First-principles data

MEAM (force field) gives Ni7 W1 [Fm-3m, no. 225] a lowest optical phonon at the zone centre (negative if imaginary) of 123.5 cm⁻¹.
PET-OMat-S (machine-learned potential) predicts that ZrCo2Ge3 [I4/mmm] has a lowest optical phonon at the zone centre (negative if imaginary) of 64.52 cm⁻¹.